{"compound": "MnFeN2", "space_group": "P-4m2, no. 115", "method": "r²SCAN", "volumetric mass density [g/cm3]": 5.34, "signed distance to the hull of all other phases (positive above) [meV per atom]": 52, "cohesive energy [eV/atom]": 4.68, "D(E_F) [per eV per atom]": 0.36}
{"compound": "NbV3O10", "space_group": "Pc, no. 7", "method": "r²SCAN+U", "volumetric mass density [g/cm3]": 4.48, "signed distance to the hull of all other phases (positive above) [meV per atom]": 59}
{"compound": "BiInSe", "space_group": "Pnma, no. 62", "method": "r²SCAN+rVV10", "volumetric mass density [g/cm3]": 7.27, "cohesive energy [eV/atom]": 3.08}
{"compound": "mercury difluoride (HgF2)", "space_group": "Fm-3m, no. 225", "method": "r²SCAN", "volumetric mass density [g/cm3]": 9.28, "signed distance to the hull of all other phases (positive above) [meV per atom]": -220, "cohesive energy [eV/atom]": 2.35, "measured": "cohesive energy = 2.25 eV per atom (heats of formation)"}
{"compound": "TaW2Re", "space_group": "Fm-3m, no. 225", "method": "HSE", "volumetric mass density [g/cm3]": 19.19, "signed distance to the hull of all other phases (positive above) [meV per atom]": 188}
{"compound": "rutile vanadium(IV) oxide", "space_group": "P4_2/mnm, no. 136", "method": "SCAN", "volumetric mass density [g/cm3]": 4.71, "measured": "density = 4.65 g/cm³ (C4 (rutile type))"}
{"compound": "Hf3C2O", "space_group": "C2/m, no. 12", "method": "r²SCAN", "volumetric mass density [g/cm3]": 12.94, "signed distance to the hull of all other phases (positive above) [meV per atom]": 46, "cohesive energy [eV/atom]": 7.86, "D(E_F) [per eV per atom]": 0.24}
{"compound": "indium thioiodide (InSI)", "space_group": "R3m, no. 160", "method": "r²SCAN+rVV10", "volumetric mass density [g/cm3]": 5.20, "signed distance to the hull of all other phases (positive above) [meV per atom]": 31, "cohesive energy [eV/atom]": 3.06, "measured": "InSI (tetragonal): density = 4.11 g/cm³ (experimental density, not X-ray)"}
{"compound": "AcNiGe2Si", "space_group": "I4mm, no. 107", "method": "r²SCAN", "volumetric mass density [g/cm3]": 7.98, "signed distance to the hull of all other phases (positive above) [meV per atom]": 32, "cohesive energy [eV/atom]": 4.70, "D(E_F) [per eV per atom]": 0.22}
{"compound": "WRe6Ir", "space_group": "P-6m2, no. 187", "method": "r²SCAN", "volumetric mass density [g/cm3]": 21.01, "signed distance to the hull of all other phases (positive above) [meV per atom]": 98, "cohesive energy [eV/atom]": 7.57, "D(E_F) [per eV per atom]": 0.73}
{"compound": "Na3TaO4", "space_group": "C2/c", "method": "r²SCAN+rVV10", "volumetric mass density [g/cm3]": 5.52, "signed distance to the hull of all other phases (positive above) [meV per atom]": -103, "cohesive energy [eV/atom]": 5.44}
{"compound": "CuAl2-type chromium diantimonide", "space_group": "I4/mcm, no. 140", "system": "non-spin-polarized", "method": "r²SCAN", "volumetric mass density [g/cm3]": 8.54, "cohesive energy [eV/atom]": 2.48, "D(E_F) [per eV per atom]": 1.007, "measured": "CrSb2 (loellingite, Pnnm): density = 7.25 g/cm³ (80 K)"}
{"compound": "Ti3B2N2", "space_group": "R-3m, no. 166", "method": "r²SCAN", "volumetric mass density [g/cm3]": 5.05, "signed distance to the hull of all other phases (positive above) [meV per atom]": 21, "cohesive energy [eV/atom]": 6.71, "D(E_F) [per eV per atom]": 0.25}
{"compound": "MgHfO2", "space_group": "R3m", "method": "r²SCAN", "volumetric mass density [g/cm3]": 9.15, "signed distance to the hull of all other phases (positive above) [meV per atom]": 255, "cohesive energy [eV/atom]": 6.10}
{"compound": "ScTaNbO2N3", "space_group": "Cmc2_1, no. 36", "method": "r²SCAN", "volumetric mass density [g/cm3]": 6.28, "signed distance to the hull of all other phases (positive above) [meV per atom]": 25, "cohesive energy [eV/atom]": 6.95}
{"compound": "iron metagermanate (FeGeO3)", "space_group": "P-1, no. 2", "method": "r²SCAN+U", "volumetric mass density [g/cm3]": 5.11, "signed distance to the hull of all other phases (positive above) [meV per atom]": 37}
{"compound": "Rb2CuOsO6", "space_group": "I4/mmm", "method": "r²SCAN+U", "volumetric mass density [g/cm3]": 6.20}
{"compound": "Dy2Ni3B6", "space_group": "Cmmm", "method": "r²SCAN", "volumetric mass density [g/cm3]": 8.19, "signed distance to the hull of all other phases (positive above) [meV per atom]": 4, "D(E_F) [per eV per atom]": 0.32}
{"compound": "NaPt2S3", "space_group": "R-3m, no. 166", "method": "optB86b-vdW", "volumetric mass density [g/cm3]": 6.92, "signed distance to the hull of all other phases (positive above) [meV per atom]": 9}
{"compound": "RhGe2", "space_group": "Fm-3m, no. 225", "method": "r²SCAN", "volumetric mass density [g/cm3]": 8.09, "signed distance to the hull of all other phases (positive above) [meV per atom]": 90, "cohesive energy [eV/atom]": 4.68, "D(E_F) [per eV per atom]": 0.37}
{"compound": "LiCuSb", "space_group": "P6_3mc, no. 186", "method": "r²SCAN", "volumetric mass density [g/cm3]": 5.89, "signed distance to the hull of all other phases (positive above) [meV per atom]": 43, "D(E_F) [per eV per atom]": 0.56}
{"compound": "LiBiSe2", "space_group": "R-3m, no. 166", "method": "r²SCAN+rVV10", "volumetric mass density [g/cm3]": 6.51, "signed distance to the hull of all other phases (positive above) [meV per atom]": -21, "cohesive energy [eV/atom]": 3.22}
{"compound": "wurtzite GeSi", "method": "r²SCAN+rVV10", "volumetric mass density [g/cm3]": 3.95, "signed distance to the hull of all other phases (positive above) [meV per atom]": 27, "cohesive energy [eV/atom]": 4.41}
{"compound": "La6MgCo2", "space_group": "Immm, no. 71", "method": "r²SCAN", "volumetric mass density [g/cm3]": 6.13, "signed distance to the hull of all other phases (positive above) [meV per atom]": 33, "cohesive energy [eV/atom]": 3.90, "D(E_F) [per eV per atom]": 1.13}
{"compound": "Pb2S5", "space_group": "C2", "method": "optB86b-vdW", "volumetric mass density [g/cm3]": 5.40, "signed distance to the hull of all other phases (positive above) [meV per atom]": 36}
{"compound": "GaV12O6", "space_group": "R-3, no. 148", "method": "GGA-PBEsol", "volumetric mass density [g/cm3]": 6.56, "signed distance to the hull of all other phases (positive above) [meV per atom]": 126, "D(E_F) [per eV per atom]": 0.87}
{"compound": "CoNi2Pd", "space_group": "P4/mmm, no. 123", "method": "r²SCAN", "volumetric mass density [g/cm3]": 9.86, "signed distance to the hull of all other phases (positive above) [meV per atom]": 63, "cohesive energy [eV/atom]": 4.47, "D(E_F) [per eV per atom]": 1.00}
{"compound": "strontium metaborate (SrB2O4)", "space_group": "Pbca, no. 61", "method": "r²SCAN", "volumetric mass density [g/cm3]": 3.35, "cohesive energy [eV/atom]": 6.56}
{"compound": "PtGeS", "space_group": "Pca2_1, no. 29", "method": "r²SCAN+rVV10", "volumetric mass density [g/cm3]": 9.79, "signed distance to the hull of all other phases (positive above) [meV per atom]": -232, "cohesive energy [eV/atom]": 5.11}
{"compound": "Ba2Ag", "space_group": "R-3m", "method": "r²SCAN+rVV10", "volumetric mass density [g/cm3]": 4.27, "signed distance to the hull of all other phases (positive above) [meV per atom]": 72, "cohesive energy [eV/atom]": 2.62, "D(E_F) [per eV per atom]": 1.00}
{"compound": "RuIr3BeSi2", "space_group": "Pnma, no. 62", "method": "r²SCAN", "volumetric mass density [g/cm3]": 14.13, "signed distance to the hull of all other phases (positive above) [meV per atom]": 51, "cohesive energy [eV/atom]": 6.45, "D(E_F) [per eV per atom]": 0.19}
{"compound": "TlCuO", "space_group": "P4_1, no. 76", "method": "r²SCAN+U", "volumetric mass density [g/cm3]": 7.85}